DFT results

bare Ru(0001), surface Ru atom (bonded to 9 Ru, and to Zr of the adsorbate; 0.1 Å below the adsorbate-free surface's top heavy atom) beside intact adsorbed ZrCl4, coverage 0.99 per nm² / r2SCAN+rVV10 / shortest bond length Ru-Ru: 2.53 Å / longest bond length Ru-Ru: 2.73 Å / bond length Ru-Zr (to the adsorbate): 2.36 Å